Q: What does PET-OMat-S (machine-learned potential) give for CuHf4Mn [P4/mmm]?
A: The heat of formation is -0.1 eV/atom.

Task: estimate the GGA-PBEsol result for Cl5Cs3Mn [I4/mcm].
Answer: heat of formation -1.8 eV/atom

Q: What does vdW-DF give for CoIrTi2 [R-3m] (remark: doubtful: it includes the strain energy of another functional's geometry)?
A: The heat of formation is -0.6 eV/atom.

Q: What does r²SCAN give for NbAg2 [Immm]?
A: The heat of formation is 0.3 eV/atom.

Q: What does GGA-PBEsol give for Al2RhRu2Ti [P4mm]?
A: The heat of formation is -0.8 eV/atom.

Q: What does SevenNet-l3i5+D3(BJ) (machine-learned potential) give for BaGeLi2SSe3 [P1]?
A: The heat of formation is -1.2 eV/atom.

Task: estimate the MACE-MPA-0 (machine-learned potential) result for Cu3Ta2 [I4/mmm].
Answer: heat of formation 0.1 eV/atom

Q: What does GGA-PBEsol give for BiCu2Mg2Sb [P-4m2]?
A: The heat of formation is -0.2 eV/atom.

Task: estimate the r²SCAN result for GeHfPt [P6_3mc].
Answer: heat of formation -1.0 eV/atom

Q: What does r²SCAN give for AgInSe2 [P4_2/m]?
A: The heat of formation is -0.4 eV/atom.
In experiments on AgInSe2 (I-42d), the formation enthalpy is -241.8 kJ/mol.

Task: estimate the vdW-DF2 result for TiNbCo4 [F-43m].
Answer: heat of formation -0.2 eV/atom

Q: What does HSE give for AlCuIrZr [P-43m] (remark: doubtful: it includes the strain energy of another functional's geometry)?
A: The heat of formation is -0.7 eV/atom.

Task: estimate the r2SCAN+D3(BJ) result for cubic InN.
Answer: heat of formation -0.1 eV/atom
When InN (P63mc) is measured, the formation enthalpy is -17 kJ/mol.

Task: estimate the LDA result for AuNa3S2 [R32].
Answer: heat of formation -0.7 eV/atom

Q: What does LDA give for ScBiSb2S3Te3 [Pm] (remark: doubtful: it includes the strain energy of another functional's geometry)?
A: The heat of formation is -0.6 eV/atom.

Q: What does vdW-DF2 give for AgLaPbSe3 [P2_1/m] (remark: doubtful: it includes the strain energy of another functional's geometry)?
A: The heat of formation is -1.0 eV/atom.